* Sr<sub>2</sub>CrO<sub>5</sub> (C2/m, #12): r²SCAN+U total magnetic moment per atom 0.0 Bohr magnetons per atom
* In<sub>2</sub>SnS (I-42d, #122): r²SCAN+rVV10 total magnetic moment per atom 0.0 Bohr magnetons per atom
* Pu3Cu2Si3 (Cmcm): r2SCAN total magnetic moment per atom 2.0 Bohr magnetons per atom
* Ca(OH)2 (P21/c): r²SCAN+rVV10 total magnetic moment per atom 0.0 Bohr magnetons per atom
* Zr<sub>2</sub>NiP<sub>2</sub> (P6<sub>3</sub>/mmc, #194): r2SCAN total magnetic moment per atom 0.0 Bohr magnetons per atom
* Fe<sub>5</sub>GaGe<sub>2</sub> (P2/c, #13): r2SCAN (remark: the magnetic order is undecided) total magnetic moment per atom 0.0 Bohr magnetons per atom
* PtTe (R-3m, #166): r²SCAN+D4 total magnetic moment per atom 0.0 Bohr magnetons per atom
* SmCu2Sn2 (P4/nmm): r2SCAN (remark: 4f moments left out) total magnetic moment per atom 0.0 Bohr magnetons per atom
* Ga<sub>2</sub>Si<sub>2</sub>O<sub>7</sub> (C2/m, #12): r2SCAN total magnetic moment per atom 0.0 Bohr magnetons per atom
* NiSrNaH₆ (F-43m): r2SCAN total magnetic moment per atom 0.0 Bohr magnetons per atom
* RhAl<sub>8</sub> (I4/mmm, #139): r2SCAN total magnetic moment per atom 0.0 Bohr magnetons per atom
* K<sub>2</sub>SnAs<sub>2</sub>S<sub>6</sub> (P-3, #147): r²SCAN+rVV10 total magnetic moment per atom 0.0 Bohr magnetons per atom
* Pd<sub>6</sub>Tl<sub>2</sub>B (P4/mmm, #123): r2SCAN total magnetic moment per atom 0.0 Bohr magnetons per atom
* Sr<sub>4</sub>Ac (R-3m, #166): r2SCAN total magnetic moment per atom 0.0 Bohr magnetons per atom
* Zr<sub>2</sub>ON<sub>2</sub> (C2/m, #12): r2SCAN total magnetic moment per atom 0.0 Bohr magnetons per atom
* ordered CuIn<sub>0.5</sub>Ga<sub>0.5</sub>Te<sub>2</sub> (I-4, #82): r2SCAN total magnetic moment per atom 0.0 Bohr magnetons per atom